Calculated properties

Compound & Symmetry & Case & Theory & Remark & ZPE-uncorrected E$_{bind}$(H_i–vacancy) with attraction taken as positive [eV] & Vacancy trapping energy of interstitial hydrogen with zero-point correction (positive when trapping is favorable) [eV] \\
\hline
Ti$_{5}$Si$_{3}$ & P6$_{3}$/mcm, hexagonal & H bound to the Ti vacancy, the lowest of the inequivalent Ti sites, H next to 5 Ti & r2SCAN & not checked against measurements; includes the vacancy's move to another kind of site; a site further from the vacancy may bind it more & -0.43 & -0.45 \\